HSE06 hybrid DFT run on InLi₃ (space group No. 139), on the lattice of Pd3In finished: elastic constant C44 = 42.54 GPa
PET-OMat-S (machine-learned potential) run on full-Heusler GaCo₂Zr (space group No. 225) finished: volume = 13.9 Å³/atom
DFT (PBEsol) run on WTi2Al3 (space group Amm2), +1.2% uniaxial strain along [001] finished: density of states within about 0.2 eV of the Fermi level = 0.701 states/eV per atom, energy relative to the unstrained cell = 0.870 meV/atom, uniaxial stress, positive in tension = 1.527 GPa
AM05 run on ZrTi₅CrN₇ (space group No. 160) finished: density of states within about 0.4 eV of the Fermi level = 0.413 states/eV per atom, spin polarisation near the Fermi level = 3.20 %, largest spin moment on one atom = 2.092 μB
r2SCAN meta-GGA run on NbZr₄CN₄ (space group No. 160) (remark: doubtful: the k-mesh, or the interpolation on it, may be too coarse) finished: density of states within about 0.2 eV of the Fermi level = 0.317 states/eV per atom
MEAM (force field) run on Co₅Fe₄ (space group No. 139) finished: elastic constant C44 = 154.0 GPa, Poisson's ratio (Hill average) = 0.328, longitudinal speed of sound in a polycrystal = 6.165 km/s, transverse speed of sound in a polycrystal = 3.123 km/s, elastic Debye temperature = 461.8 K
r2SCAN meta-GGA run on ZrC12 (space group Fm-3m), on the lattice of ZrB12 finished: mean distance to the nearest neighbour = 1.554 Å, mean distance from the C site to its 5 nearest neighbours = 1.799 Å
GLLB-SC run on GeI₃ (space group No. 148), +3% biaxial strain in the (10-10) plane finished: calculated smallest direct gap = 3.402 eV